{"formula": "yttrium manganese silicide YMnSi", "sg": "P4/nmm, #129", "xc": "r2SCAN", "largest atomic moment [μB]": 3.60, "magnetisation [T]": 0.00, "size of the spin polarisation at Fermi level [%]": 0.00, "lead of parallel spins over the best other order [meV per magnetic atom]": -162}